Simulation summary

SrAl2Ge2O8 [P-3] by DFT-PBEsol => E_form -2.45 eV/atom
YV6Sn6 intermetallic [P6/mmm, hexagonal] by DFT-PBEsol => average DOS within approximately ±0.4 eV of the Fermi level 0.632 states/eV per atom
YRh4Ga6 intermetallic [P-6m2, hexagonal], Cu_Rh (9-fold site), 1/12 substitution by hybrid DFT (HSE06) => substitution energy E_sub 1.54 eV
ZrRuCoGa intermetallic [F-43m, cubic], (110) surface, thickness t = 6.5 Å by DFT (r2SCAN) => E_surf 2.19 J m⁻²
ThIr2Ge2 [Cmme], In substituting for Ge (5-fold site), 1 in 12 by DFT-PBEsol => average DOS within approximately ±0.4 eV of the Fermi level 0.526 states/eV per atom
Y3O4Cl [Cmcm, orthorhombic], S_O (site 1 of 3), 1/16 substitution by hybrid DFT (HSE06) => substitution energy E_sub 2.87 eV
TiRh2 intermetallic, (010) thin film, thickness ≈ 12 Å, Mn substituted for the outermost Ti by HSE03 => total magnetic moment per atom 0.63 Bohr magnetons per atom
Zr2Nb2C3 (zirconium niobium carbide) [R-3m, rhombohedral], (11-20) surface, thickness t = 4.8 Å by DFT (LDA) => work function 3.34 eV